Within r²SCAN, hexagonal Sc3Zr3FeBi2 in P-62m, No. 189 is found to have a mean spins by Hirshfeld partitioning (Fe) of 2.25 μB.